Computed values

Q: What does DFT-r2SCAN give for a (10-10)-oriented BaCaAu2In2 surface (P-3m1) (a half-occupied layer of BaCa termination above AuIn)?
A: The direction-averaged surface stress (tensile positive) is 0.2 N/m.